DFT results

formula; space group; system; theory; remark; result
1T-TiS2; P-3m1; Ni substituting for Ti, 1 in 9; PBEsol+DMFT; -; "largest lasting magnetic moment of any d shell in the paramagnetic regime 0.099 Bohr magnetons; maximum equal-time d-shell moment 1.407 Bohr magnetons"
ZnTe; F-43m; W substituting for Zn, 1 in 16; HSE06 hybrid DFT; doubtful: it includes the strain energy of another functional's geometry; ΔE_sub 4.91 eV
SrSn2Te3; P-3m1; (11-20) surface, 4.5 Å film; r2SCAN meta-GGA; -; conduction band minimum below the vacuum level 2.83 eV
trigonal Ga₆Se₅S; P3m1, #156; Seᵢ⁰ center, 36-atom cell; DFT-LDA; -; "computed largest gap near EF 0.852 eV; computed gap between the highest occupied and lowest unoccupied levels 0.852 eV"
orthorhombic Y₂AgNi₃Ge₄; C222, #21; Al_Ge center (site 2 of 3), 1 in 12; DFT-LDA; -; density of states within about 0.4 eV of the Fermi energy 0.481 states/eV per atom
tetragonal IrIn₅; I4/mcm, #140; -; PET-OMat-S (machine-learned potential); -; ΔHf -0.10 eV per atom
monoclinic ordered GaAs₀.₈₇₅Sb₀.₁₂₅; Pm, #6; Si_Ga center (site 3 of 8), 1 in 16; HSE06 hybrid DFT; -; "computed largest gap near EF 0.958 eV; computed gap between the highest occupied and lowest unoccupied levels 0.000 eV"
(001)-oriented orthorhombic HfPtGe surface; Pnma, #62; 19.1 Å film; HSE06 hybrid DFT; doubtful: it includes the strain energy of another functional's geometry; surface formation energy 2.34 J/m²
γ-H₂CdO₂; -; Ag_Cd center, 1 in 6; DFT (PBEsol); -; ΔE_sub 2.69 eV
orthorhombic AgCo₂NiF₈; Cmmm, #65; -; DFT (PBEsol); "not the ground state; without LO-TO splitting"; top zone-centre optical mode 464 1/cm
(001)-oriented monoclinic Ti₃Ni₂Si₄ surface; C2/m, #12; 20.4 Å film; AM05; doubtful: it includes the strain energy of another functional's geometry; surface formation energy 1.79 J/m²
Ca2PdAu; P4/mmm; neutral Au vacancy, 32-atom cell; TM; -; density of states within about 0.4 eV of the Fermi energy 0.473 states/eV per atom